Within r2SCAN+D3(BJ), the (101̄0) surface of hexagonal Nb₂Cu₃Al [P6₃/mmc, hexagonal] (4.3 Å thick) is found to have a WF of 3.9 eV.